Calculated properties

compound; case; theory; remark; binding energy against the free atom (positive if bound) [eV]
a single Ir adatom on Si(100)-(2×1), with one F on each dimer atom; including any reaction with the surface; HSE06+D3(BJ)//r2SCAN+rVV10; "the same calculation in r2SCAN+rVV10 missed its lab check; an atom lies within the surface; it reacts with the surface, and a lower structure may well be missing"; 5.65